According to LAK on r2SCAN geometries, an O atom (bonded to 1 In and 2 Ga; 3.07 Å from the defect) at interstitial H (charge -1; as H on metal; nearest metals Zn at 1.7 Å, In at 2.2 Å, In at 2.2 Å, Ga at 2.9 Å and In at 3.3 Å) in amorphous InGaZnO4 with a low mass density of 4.75 g cm⁻³ (remark: such values missed their lab check; a learned potential made the glass; usually not the lowest form at this charge; includes a lasting rearrangement of the glass) has a nuclear quadrupole coupling constant C_Q of ¹⁷O of 5.61 MHz.